We ran r²SCAN on the H–vacancy complex (H_i–V_N) in beta-Si3N4 [P6_3/m, No. 176] (3-fold Si-coordinated N site, mean distance 1.74 Å, total magnetic moment 0 μB for q = 0 and 1 μB for q = -1, metastable configuration for q = 0) (remark: one charge is never the lowest (negative U)) and found that its mass-weighted displacement ΔQ between charge states 0 and -1 is 2.60 amu^½ Å and its maximum ionic displacement between the 0 and -1 charge states is 0.58 Å.
We ran HISS on the vacancy–Lu complex (V_O–Lu_Hf) in m-HfO2 (3-fold Hf-coordinated O site, mean distance 2.08 Å, total magnetic moment 0 μB for q = -1 and 1 μB for q = -2) (remark: the pair isn't bound at some charges) and found that its mass-weighted displacement ΔQ between charge states -1 and -2 is 2.10 amu^½ Å and its maximum ionic displacement between the -1 and -2 charge states is 0.12 Å.